DFT results

gaseous Ir(NH2)3, name: triamidoiridium by ωB97X-D3(BJ) → ZPVE 2.172 eV
Br loss from WBr4⁺ to give WBr3⁺ in the gas phase by ωB97M-V//ωB97X-D3(BJ) (remark: not checked against measurements; a ground state's spin is unsure) → energy change on dissociation at 0 K 3.24 eV
an isolated pair of neutral Ru and Os atoms, lowest electronic state found, the interaction energy over the bare nuclei's repulsion by scalar-relativistic r2SCAN (remark: not checked against measurements) → ratio of the interatomic potential to the unscreened nuclear Coulomb repulsion at 0.4 Å 0.0630, ratio of the interatomic potential to the unscreened nuclear Coulomb repulsion at 0.45 Å 0.0492, ratio of the interatomic potential to the unscreened nuclear Coulomb repulsion at 0.5 Å 0.0386, ratio of the interatomic potential to the unscreened nuclear Coulomb repulsion at 0.6 Å 0.0249, ratio of the interatomic potential to the unscreened nuclear Coulomb repulsion at 0.7 Å 0.0167, ratio of the interatomic potential to the unscreened nuclear Coulomb repulsion at 0.8 Å 0.0111
monoclinic zirconia in P2<sub>1</sub>/c, vacancy–vacancy complex (v<sub>O</sub>–v<sub>Zr</sub>), charge -1, spin 1/2, on the O site with 3 Zr at a mean 2.09 Å, about C1 symmetry, nucleus: Zr with 7 O at 2.05 to 2.27 Å, 4.63 Å from the atom with the most spin by DD-PBE0 on HSE06 geometries (remark: this charge is never the stable one; the isotropic part is numerically unsure by about 3 MHz; the isotropic part lacks core polarization) → a<sub>iso</sub>(⁹¹Zr) -2.25 MHz